Computed values

PBE run on In2Al3P5 (Imm2), (100) surface, 4.0 Å film finished: IP = 5.8 eV